Simulation summary

When decomposition of adsorbed CH3NC(CH3)(O)NCH3 to adsorbed CH3NC(CH3)O and adsorbed CH3N on the Ir(111) surface is calculated with r²SCAN+rVV10//rev-vdW-DF2 (remark: the same calculation in rev-vdW-DF2 missed its lab check), the activation barrier from the adsorbed reactant is 0.34 eV. When the reaction Al(C2H5)2* + F* + C2H6(g) → Al(C2H5)3* + HF(g) at a top Al atom (originally bonded to 3 O and 3 F) on fluorinated α-Al2O3(0001) with 15.3 F/nm² (surface area of 1.37 nm² per cell) is calculated with r²SCAN+rVV10 (remark: not checked against measurements), the reaction energy of the ligand's uptake is 3.32 eV. When the reaction TiBr4* + AlH3* → AlH3Br* + TiBr3* on Al-terminated γ-TiAl(110) is calculated with harmonic transition-state theory on r²SCAN+rVV10//rev-vdW-DF2 (remark: the same calculation in rev-vdW-DF2 missed its lab check on barriers; a bond is so stretched that an adsorbate may be little more than its pieces; the energy of spin polarization is rev-vdW-DF2's; a lower path, on which other bonds change too, may exist; the slab's lower magnetic state isn't used), the log10 of the backward rate constant in s⁻¹ (300 °C, per site at unit coverages) is 0.2. When the reaction SiF2* → SiF* + F* on Mo(110) precovered with 10.7 O per nm² (1.12 nm² cell) is calculated with rev-vdW-DF2 (remark: this method missed its lab check on clean surfaces' barriers; the layer rearranges into a higher form than its reference, and a lower one may exist; the layer has a lower arrangement that the search missed), the activation barrier from the adsorbed reactant is 0.76 eV. When the aqueous cleavage of the Si-Si bond of SiH-Si at a corner of a ten-atom cage cut from silicon and capped with H, as on a (111) face (a cluster model of silicon) by HF (3 further explicit waters, etchant at 1 mol/L, associative path) is calculated with PBE0-D3(BJ)/SMD//B3LYP-D4 (remark: this method missed its lab check), the Gibbs energy barrier at 25 °C (largest rise from the reactants or any minimum reached first) is 133.2 kJ/mol and the log10 of the Eyring rate per bond in s⁻¹ (25 °C, 1 mol/L of etchant) is -10.5. We ran HSE06 on interstitial Fe in wurtzite GaN (P63mc) (charge +1, spin 3/2, about C3v symmetry, nucleus: N with 4 Ga at 1.94 to 2.09 Å and 1 Fe at 2.11 Å, 2.11 Å from the atom with the most spin, mean of 3 alike) and found that its principal ¹⁴N hyperfine value (smallest in size) is 3.24 MHz, its principal ¹⁴N hyperfine value (middle in size) is 3.78 MHz, its principal ¹⁴N hyperfine value (largest in size) is 4.77 MHz and its core-polarization part of the isotropic ¹⁴N hyperfine coupling is -0.30 MHz. When the etch step (*Si)2(*SiCl)SiCl + NH3(g) → (*Si)2(*SiCl)Si(NH2) + HCl(g) (NH3 replacing Cl) on Si(100)-(2×1), with one Cl on each dimer atom (1.18 nm² cell) is calculated with r²SCAN+rVV10 (remark: its k-points omit Γ, so the gap may be too wide), the highest occupied level of the slab (before the step, relative to vacuum) is -6.21 eV, the lowest unoccupied level of the slab (before the step, relative to vacuum) is -4.71 eV, the highest occupied level of the slab (after the step, with any gaseous product gone, relative to vacuum) is -5.94 eV and the lowest unoccupied level of the slab (after the step, with any gaseous product gone, relative to vacuum) is -4.43 eV. When a Zn atom (neighbours O at 1.95, 1.97, 2.03 and 2.04 Å; nearest metal Zn at 2.87 Å) in amorphous In-Zn mixed oxide with a molar In-to-Zn ratio of 1:3 (pristine structure from quench run 1) is calculated with r²SCAN (remark: not checked against measurements; a learned potential made the glass), the initial-state Zn 1s binding-energy shift (relative to its element's mean in the defect-free film) is 0.19 eV. When CCN* → CN* + C* on Si-terminated CoSi2(111) is calculated with harmonic transition-state theory on r²SCAN+rVV10//rev-vdW-DF2 (remark: the same calculation in rev-vdW-DF2 missed its lab check on barriers), the log10 of the forward rate constant in s⁻¹ (200 °C) is 2.2, the log10 of the forward rate constant in s⁻¹ (300 °C) is 4.1 and the log10 of the forward rate constant in s⁻¹ (400 °C) is 5.4. When the gas-phase reaction Ti(OMe)3(OEt) → TiH(OMe)3 + MeCHO is calculated with PBE0-D3(BJ) (remark: not checked against measurements; the saddle lies below the separated products), the activation enthalpy at 298 K (one step) is 208.7 kJ/mol and the activation entropy at 298 K and 1 bar (one step) is -18 J/(mol K). We ran HSE06 on a germanium-on-hafnium substitution (Ge_{Hf}) in 1T-hafnium disulfide (P-3m1) (atoms exchanged with reservoirs of the pure elements) (remark: a hybrid suits this metal reservoir poorly; not checked against measurements) and found that its formation energy with Fermi level in mid gap is 5.27 eV, its most stable charge with Fermi level in mid gap is 0.00 e, its formation energy with Fermi level at valence band top (charge +2) is 5.08 eV, its formation energy with Fermi level at valence band top (charge 0) is 5.27 eV, its formation energy with Fermi level at valence band top (charge -1) is 6.47 eV and its formation energy with Fermi level at valence band top (charge -2) is 7.71 eV. We ran r²SCAN on the hydrogen–oxygen complex (H_{i}–O_{i}) in m-zirconia (charge +1, at a 3-fold site of O, C1 symmetry, atom: the defect's H, with 1 O and 1 Zr as neighbours) and found that its on-site force constant (stiffest axis, with all other atoms held) is 44.3 eV/Å², its on-site force constant (middle axis, with all other atoms held) is 2.70 eV/Å², its on-site force constant (softest axis, with all other atoms held) is 2.16 eV/Å² and its harmonic zero-point energy with H less that with D is 90 meV. We ran r²SCAN on an O vacancy holding one H in amorphous InGaZnO4 of low density (5.24 g/cm³) (charge +1, with H bonded to Ga at 1.65 Å, Zn at 1.74 Å, and 2.40 Å from the nearest O) (remark: a learned potential made the glass; this method's wavenumbers just missed their lab check) and found that its highest harmonic wavenumber of H is 1700 cm-1 and its Bader charge of H is -0.44 e. We ran HSE06 (relaxed in HSE06) + transition-state theory with r²SCAN prefactors on an O vacancy in amorphous In-Ga-Zn oxide (In:Ga:Zn = 1:4:1) (174-atom sample no. 6) (remark: a learned potential made the glass; not checked against measurements; the highest saddle's energy is only estimated) and found that its log10 of the defect's diffusivity in cm²/s (charge +2, at 100 °C) is -23.8, its log10 of the defect's diffusivity in cm²/s (charge +2, at 200 °C) is -19.1, its log10 of the defect's diffusivity in cm²/s (charge +2, at 300 °C) is -16.0 and its log10 of the defect's diffusivity in cm²/s (charge +2, at 400 °C) is -13.8. We ran B2GP-PLYP-D3(BJ)//ωB97X-D3(BJ) on the gas-phase dissociative electron attachment e⁻ + Ta(NEt2)3 → Ta(NEt2)2⁻ + NEt2 (remark: not checked against measurements; a ground state's spin is unsure; spin-contaminated) and found that its thermochemical threshold energy at 0 K is 3.90 eV. We ran PBEsol on HSE06 geometries on N on Al's site in wurtzite AlN (P63mc) (charge -1, spin 1/2, about Cs symmetry, nucleus: Al with 4 N at 1.87 to 1.95 Å, 2.33 Å from the atom with the most spin, mean of 2 alike) (remark: the isotropic part lacks core polarization) and found that its isotropic ²⁷Al hyperfine coupling a is 19.9 MHz and its axial ²⁷Al hyperfine coupling b (A∥ = a + 2b) is 1.83 MHz. When a tungsten-on-hafnium substitution (W_{Hf}) in m-hafnium oxide (total magnetic moment 2 μB for q = -2 and 1 μB for q = -3, metastable configuration at q = -2) is calculated with HSE06 (remark: one charge is never the lowest (negative U); the same atoms are lower as another defect; such energies were too low in their lab check), the vertical photoionization energy (electron release from charge -3) is 1.78 eV. When the reaction Ni(tmeda)* → Ni* + tmeda* on Ni-terminated δ-Ni2Si(100) (axes b < a < c) (tmeda: tetramethylethylenediamine) is calculated with optB88-vdW//rev-vdW-DF2 (remark: the same calculation in rev-vdW-DF2 missed its lab check), the activation barrier from the adsorbed reactant is 0.86 eV. When vacancy-compensated Sc-doped Pca2₁ Hf0.5Zr0.5O2, Sc on 12.5% of cation sites and vacancies on 3.12% of O sites (biaxially strained (-2%) (001) film, one Hf14Zr14Sc4O62 special quasi-random supercell, monodomain state, direction 1 the long axis and direction 3 the polar axis, with P measured from fluorite) is calculated with LDA (remark: not checked against measurements; the polar phase is strongly distorted), the elastic constant C44 is 66 GPa, the elastic constant C55 is 65 GPa and the elastic constant C66 is 100 GPa. When HfCl4 adsorbed on a full inhibitor layer of acetic acid (bound by AcOH → C2H3O2* + ½ H2; 5.6 per nm²) on bare TiN(100) (1.78 nm² cell, gas at 10 Pa) is calculated with transition-state theory on rev-vdW-DF2//r²SCAN+rVV10 (remark: not checked against measurements; with estimated vibrations), the log10 of the equilibrium fractional coverage by the intact molecule, ignoring reactions (250 °C) is -10.7. We ran ωB97X-D3(BJ) on gaseous SiBrI3⁺ (doublet, rearranged, cation of: bromotriiodosilane) and found that its Si-Br distance is 2.142 Å and its shortest Si-I distance is 2.340 Å. When the gas-phase dissociative ionization e⁻ + InMeI → InMe + I⁺ + 2 e⁻ is calculated with r²SCAN-D4//ωB97X-D3(BJ) (remark: not checked against measurements), the thermochemical threshold energy at 0 K is 12.27 eV. When a Zn atom (with a share of the trapped electrons; neighbours O at 1.92, 2.00 and 2.18 Å; nearest metal Ga at 2.34 Å; 4.05 Å from the defect) at interstitial H (charge -1; as a hydroxyl; nearest metals Ga at 2.4 Å, In at 2.7 Å, In at 2.7 Å, In at 2.8 Å and In at 2.8 Å) in a-InGaZnO (In:Ga:Zn = 2:1:1) is calculated with r²SCAN ΔSCF (remark: not checked against measurements; a learned potential made the glass; metals trap two of the electrons, and in HSE06 such forms are almost never as stable as charge +1; without the cell's charged background, about 0.2 eV higher per unit of positive charge), the core-level Zn 2p binding-energy shift (relative to its element's mean in the defect-free film) is -0.05 eV. When vacancy-compensated Al-doped Pca2₁ HfO2, Al on 6.25% of cation sites and vacancies on 1.56% of O sites (epitaxially strained to the (001) plane of the polar phase at +1% biaxial strain, in its own lowest-energy orientation, single Hf30Al2O63 SQS) is calculated with r²SCAN+rVV10, the effective coordination number of Al is 5.0, the mean bond length of Al is 1.903 Å, the effective coordination number of Hf is 6.5, the mean bond length of Hf is 2.125 Å, the effective coordination number of O is 3.3 and the mean bond length of O is 2.109 Å.